First-principles data

LDA predicts that ordered AlIn0.5Ga0.5O3 [#164] has a unit cell dimension a of 3.139 Å and a lattice parameter c of 11.73 Å. GGA-PBEsol predicts that Cd2ClMg2O11Zn8 [#1] has a unit cell dimension a of 6.382 Å, a length of lattice vector b of 6.383 Å and a lattice parameter c of 8.848 Å. GGA-PBE gives substitutional Ge on the P site in zinc-blende gallium monophosphide [#216] (6.25% Ge substitution) a unit cell dimension a of 5.522 Å, an average distance from the impurity site to the 4 nearest atoms of 2.428 Å and a change in cell volume per atom of 0.872 %. PBE+D3(BJ) gives WTeSe [Pm] a unit cell dimension a of 6.088 Å, a length of lattice vector b of 3.368 Å, a lattice parameter c of 13.18 Å, a density of 9.625 g cm⁻³, an average distance from each atom to its closest neighbor of 2.619 Å and an angle between the a and c axes of the conventional cell of 94.13 °. GGA-PBEsol gives substitutional Ba on the Eu site in As2Cd2Eu [#164] (1 in every 6 substituted) a unit cell dimension a of 4.434 Å, a lattice parameter c of 7.173 Å, an average distance from the impurity site to the 6 nearest atoms of 3.179 Å and a change in cell volume per atom of 2.001 %. GGA-PBEsol gives substitutional Zr on the Sc site (site 2 of 2) in BiLaO6Sc2 [#146] (25% Zr substitution) a unit cell dimension a of 5.780 Å, a lattice parameter c of 13.87 Å, an average distance from the impurity site to the 6 nearest atoms of 2.098 Å and a change in cell volume per atom of 0.083 %. GGA-PBEsol gives substitutional Hg on the Al site in ordered In0.5Al0.5P [#156] (1 in every 9 substituted) a unit cell dimension a of 4.009 Å, a lattice parameter c of 6.606 Å, an average distance from the impurity site to the 4 nearest atoms of 2.532 Å and a change in cell volume per atom of 0.807 %. r²SCAN gives Cu substituting for Zn (site 2 of 2) in MgCd3Zn2O6 [P3m1] (25% Cu) a unit cell dimension a of 3.438 Å, a lattice parameter c of 16.43 Å, an average distance from the impurity site to the 4 nearest atoms of 1.981 Å and a change in cell volume per atom of -0.437 %. GGA-PBEsol predicts that Ge substituting for In in Ga2InN3 [P3m1] (1 in 4) has a unit cell dimension a of 3.275 Å, a lattice parameter c of 8.034 Å, an average distance from the impurity site to the 4 nearest atoms of 1.886 Å and a change in cell volume per atom of -2.103 %. GGA-PBE predicts that cassiterite (tin(IV) oxide) has a unit cell dimension a of 4.832 Å, a lattice parameter c of 3.243 Å, a density of 6.611 g cm⁻³, an average distance from each atom to its closest neighbor of 2.092 Å and a Sn–neighbour distance averaged over the 6 closest atoms of 2.093 Å. Experiment gives SnO2 (P42/mnm) a = 4.737, c = 3.185 Å (tetragonal) and a density of 6.994 g/cm³ (rutile). GGA-PBE gives GeO4V [#65] a unit cell dimension a of 6.424 Å, a length of lattice vector b of 6.454 Å, a lattice parameter c of 2.891 Å, a density of 5.197 g cm⁻³, an average distance from each atom to its closest neighbor of 1.919 Å and a shortest interatomic distance d_min of 1.907 Å. PBE+D3(BJ) gives Bi substituting for Mo in NbMoS2Se2 [P-6m2] (1 in 4) a unit cell dimension a of 3.373 Å, a lattice parameter c of 12.12 Å, an average distance from the impurity site to the 6 nearest atoms of 2.783 Å and a change in cell volume per atom of 4.375 %. GGA-PBEsol gives substitutional Na on the Hf site in C3HfNZr3 [#160] (1 in every 4 substituted) a unit cell dimension a of 3.280 Å, a lattice parameter c of 32.13 Å, an average distance from the impurity site to the 6 nearest atoms of 2.397 Å and a change in cell volume per atom of 0.483 %. GGA-PBE predicts that Ni substituting for Si in ZrSi2 [Fddd] (1 in 24) has a unit cell dimension a of 5.110 Å, a length of lattice vector b of 8.663 Å, a lattice parameter c of 9.023 Å, an average distance from the impurity site to the 14 nearest atoms of 2.950 Å and a change in cell volume per atom of -0.025 %. GGA-PBEsol predicts that substitutional Zn on the In site in CuPt-ordered In0.5Ga0.5Sb [#160] (-1.5% biaxial strain in the (0001) plane (cubic {111}), 25% Zn substitution) has a unit cell dimension a of 4.400 Å, a lattice parameter c of 21.73 Å, an average distance from the impurity site to the 4 nearest atoms of 2.607 Å and a change in cell volume per atom of -1.775 %. GGA-PBE gives substitutional Nb on the Mo site in ordered W0.5Mo0.5O3 [#99] (1 in every 4 substituted) a unit cell dimension a of 5.360 Å, a lattice parameter c of 4.063 Å, an average distance from the impurity site to the 5 nearest atoms of 1.937 Å and a change in cell volume per atom of 1.012 %.